Simulation summary

## Ca3Tl3Se2SCl3 (space group Cm)
DFT-HSE06 results
computed band gap: 3.22 eV

## trigonal ordered MgS<sub>0.25</sub>Se<sub>0.25</sub>Te<sub>0.5</sub> (space group P3m1, #156)
revTPSS results
computed band gap: 1.94 eV

## monoclinic ordered Mg<sub>1.5</sub>Zn<sub>0.5</sub>SiO<sub>4</sub> (space group Cm, #8)
DFT-r2SCAN results
computed band gap: 4.51 eV

## rhombohedral Al<sub>2</sub>Bi<sub>3</sub>GaH<sub>3</sub>Rb<sub>3</sub> (space group R3, #146), +1% strain applied along the [1-100] axis
GW (G0W0 from r2SCAN) results
computed band gap: 0.97 eV